1. LaF3(0001), reaction La* + 3 F* + 2 SiI4(g) → La vacancy + LaFI2(g) + 2 SiFI3(g) at a top La atom (originally bonded to 9 F), 1.33 nm² cell: ωB97M-V//r2SCAN+rVV10 (remark: r2SCAN+rVV10 missed its lab check on which materials etch) energy of the overall reaction per atom removed 5.41 eV